Simulation summary

TaNi₃, (0001)-oriented film, approx. thickness 13 Å, Co instead of the outermost Ni
functional: PBEsol
mean distance to the nearest neighbour: 2.470 Å
height between the outermost atoms: 10.46 Å
distance from a replaced site to the nearest atom of the rest of the film: 2.413 Å

BaIrO₅ (P1̄, #2), (001) face, 13.2 Å thick film
functional: r2SCAN
surface energy: 0.4 J/m²